Simulation summary

r2SCAN gives Ca on Ga's site in luzonite Ga3AlAs4 (P-43m) (an ordered alloy) a Q_Bader(Ca), q = 0 of 1.41 e and a Q_Bader(Ca), q = -1 of 1.40 e. r2SCAN gives calcium incorporated on the magnesium sublattice (Ca_{Mg}) in MgZn3Se4 (P-43m, No. 215) (an ordered alloy) a Q_Bader(Ca), q = 0 of 1.49 e. r2SCAN gives calcium incorporated on the silicon sublattice (Ca_{Si}) in silicon carbodiimide nitride (Aea2, No. 41) (remark: this charge state isn't settled) a Q_Bader(Ca), q = +4 of 1.66 e, a Q_Bader(Ca), q = +1 of 1.60 e and a Q_Bader(Ca), q = -2 of 1.55 e. r2SCAN gives calcium incorporated on the zinc sublattice (Ca_{Zn}) in zinc-blende ZnS a Q_Bader(Ca), q = 0 of 1.48 e. r2SCAN gives calcium incorporated on the lithium sublattice (Ca_{Li}) in ferroelectric LN a Q_Bader(Ca), q = +1 of 1.57 e. r2SCAN+rVV10 predicts that Ca on Ge's site in Ge4Se3S (P-1) (an ordered alloy, on the 2i site with 1 S + 2 Se neighbours at a mean 2.53 Å) has a Q_Bader(Ca), q = 0 of 1.50 e.